[DD-RSH-CAM] wurtzite cadmium selenide, substitutional lanthanum impurity at the cadmium site (remark: a further charge may be stable; this method missed its lab check): highest stable defect charge state = 1 e, lowest stable defect charge state = 0.00 e
[r2SCAN+rVV10] wurtzite Al0.75Sc0.25N with Si on 8.33% of the cation sites and C on 8.33% of the anion sites, stress-free, one quasi-random Al32Sc12Si4C4N44 cell: c-axis longitudinal acoustic velocity with piezoelectric stiffening = 9.37 km s⁻¹
[transition-state theory with Eckart tunneling on r2SCAN-D4//ωB97X-D3(BJ)] the gas-phase reaction CH3CH2SH + cyclo[CH2SiH2CH2SiH2] → CH3CH2SSiH2CH2SiH2CH3, second reactant: a molecular model of a carbosilane ring of two Si; surface modeled: a low-k organosilicate (remark: not checked against measurements): log10 k at 100 °C (high-pressure limit, k in cm³ molecule⁻¹ s⁻¹) = -35.3, log10 k at 200 °C (high-pressure limit, k in cm³ molecule⁻¹ s⁻¹) = -31.1, log10 k at 300 °C (high-pressure limit, k in cm³ molecule⁻¹ s⁻¹) = -28.2, log10 k at 400 °C (high-pressure limit, k in cm³ molecule⁻¹ s⁻¹) = -26.2
[r²SCAN] amorphous Ga2O3, O atom (bonded to 4 Ga; to 3 Ga without the defect; 2.88 Å from the defect) at an O vacancy (charge +2; the missing O was bonded to 3 Ga; nearest metals Ga at 2.3 Å, Ga at 2.4 Å, Ga at 2.7 Å, Ga at 3.0 Å and Ga at 3.3 Å) (remark: such values missed their lab check; a learned potential made the glass; the sign means little, as η is near 1): ¹⁷O quadrupolar coupling constant C_Q = 2.20 MHz, asymmetry parameter η of the electric field gradient tensor = 0.99
[r2SCAN+rVV10] Ge(111), with one H on each top Ge atom, etch step (*Ge)SiHF2 + HCl(g) → *GeH + SiHClF2(g) (HCl breaking the last Si-Ge back bond), 1.25 nm² cell: change in zero-point energy from the adsorbed reactant to the transition state = -0.04 eV, ZPE(TS) − ZPE(separated reactants) = -0.01 eV, ZPE correction to the reactant adsorption energy = 0.03 eV, ZPE contribution to the overall reaction energy (reactants and products both separated) = 0.05 eV
[HSE06] beta-silicon nitride (P63/m, #176), substitutional bismuth impurity at the silicon site, spin-polarized, total moment 0 μB at charge state -1 and 1 μB at charge state -2 (remark: it has rearranged away from the named sites; such barriers missed their lab check, and real ones can be far lower): classical activation energy for electron capture at charge -1, from the CC diagram = 0.00 eV, Marcus barrier height for electron trapping at the defect with charge -1 = 0.00 eV
[HISS] an O vacancy near the interface of amorphous Al2O3 on amorphous In3GaZn2O8, 5.2 Å into the amorphous Al2O3 from interface 2, at a site bonded to 3 Al, Fermi level at the VBM of amorphous In3GaZn2O8, against O2 molecules (remark: one site in one model; the defect moves or rebonds away from this site; a lower structure may be missing; not checked against measurements): formation energy for a defect charge of +2 = -2.38 eV
[HSE06] 3R-molybdenum disulfide, substitutional carbon impurity at the molybdenum site: acceptor ionization energy (0/-1) = 0.40 eV, E_CBM - E(0/-1) = 0.94 eV, E(-1/-2) - E_VBM = 0.95 eV, E_CBM - E(-1/-2) = 0.39 eV
[ωB97M-V//r2SCAN+rVV10] hydroxylated HfO2 (monoclinic) (-111), 2.3 terminal + 2.3 bridging OH/nm^2, reaction O-H* + ZnEt2 → O-ZnEt* + C2H6 (first ligand exchange), 1.31 nm² supercell (remark: r2SCAN+rVV10 missed its lab check on barriers; a higher saddle may lie on the way): Ea from the adsorbed state = 1.18 eV, ETS − E(separated reactants) = -0.42 eV, reverse activation energy from the adsorbed products = 1.40 eV, overall activation energy, largest rise from any state to a later one, with desorption included = 1.18 eV
[r2SCAN ΔSCF on r2SCAN+rVV10 geometries] clean amorphous InGaZnO4 surface, surface Ga atom (bonded to 3 O, and to Cl of the adsorbate; 1.9 Å below the adsorbate-free surface's top heavy atom) beside reacted SiH2Cl2 (split into ClH2Si (on O and Zn) and Cl (on Ga)), adsorbed at an areal density of 0.86/nm² (remark: its lab check passed, but had no case like this; one small patch, and a learned potential made the glass; other products may be lower): Ga 2p3/2 binding energy shift relative to the substrate peak = 0.32 eV, initial-state component of the Ga 2p3/2 binding energy shift with respect to the substrate line = 0.14 eV, Ga 2p3/2 final-state shift vs. the substrate line = 0.18 eV
[LAK on r2SCAN geometries] amorphous phase of In-Ga-Zn-O with 1:3:2 cation stoichiometry, Zn atom (bonded to 4 O at 1.94 to 2.10 Å), defect-free, melt-quenched sample 4 (remark: such values missed their lab check; a learned potential made the glass): ⁶⁷Zn quadrupole coupling constant (C_Q) = 17.0 MHz
[ωB97M-V/C-PCM//B3LYP-D4] aqueous GaCl2(H2O)-PH2 + HF reaction (Ga–P cleavage, GaP cluster model), 3 extra explicit H2O, [etchant] = 1 M, incoming ligand coordinates to the metal first (remark: this method missed its lab check; the change with temperature is unreliable; the metal has fewer neighbors than in many solids, so may react far more easily than its film; the metal may hold too few waters; ωB97M-V's barriers on metals are below measured ones): log10 of the per-bond transition state theory rate in s⁻¹ at 80 °C in 1 M etchant = 5.5
[PBEsol] orthorhombic Ni2Si (dinickel silicide) (Pnma, #62), anti-site disordering, long-range order parameter S = 0.91, with 1 fully ordered and 0 fully disordered: typical Si–Si nearest-neighbor distance = 3.02 Å, typical interatomic distance from silicon to the closest nickel atom = 2.28 Å, typical Ni–Ni nearest-neighbor distance = 2.49 Å
[RPBE//r2SCAN+rVV10] otherwise clean Si(001)-2×1 with its in-plane lattice constant strained by +1.5%, reaction H* + H* → H2(g) (recombinative desorption) at neighbouring atoms of two dimers in one row (Si-H and Si-H), 2.44 nm² supercell (remark: r2SCAN+rVV10 missed its lab check on barriers; a bare dimer is flat rather than buckled in some state; on this stretched face a flat dimer may be lower): barrier height = 2.06 eV, reverse activation energy from the adsorbed products = 0.21 eV
[PBEsol + Boltzmann transport] tetragonal Al4Ca (I4/mmm, #139) (remark: the same calculation in r2SCAN missed its lab check): EMFP at 295 K, ∥ a (ρλ product / phonon-limited resistivity) = 7.86 nm, λc at 295 K, electron mean free path from (ρλ)_c/ρph,c = 7.37 nm, a-axis electron mean free path at 295 K (current-weighted average) = 8.72 nm, current-weighted average electronic mean free path in the c direction at 295 K = 7.89 nm
[r2SCAN + harmonic transition-state theory] cubic W (tungsten) (Im-3m, #229), interstitial oxygen (O_{i}) diffusion, exposed to O2 at 1 bar, extrapolated from infinite dilution, ignoring compound formation (remark: this method missed its lab check on diffusivities): log₁₀ of the permeability Φ (atoms m⁻¹ s⁻¹) at 100 °C = 3.4, log₁₀ of the permeability Φ (atoms m⁻¹ s⁻¹) at 400 °C = 9.8, log₁₀ of the permeability Φ (atoms m⁻¹ s⁻¹) at 800 °C = 12.8